Computed values

r2SCAN+rVV10 run on 3R-CNb2S2 finished: position of the highest-frequency line in the Nb-93 NQR spectrum = 3.81 MHz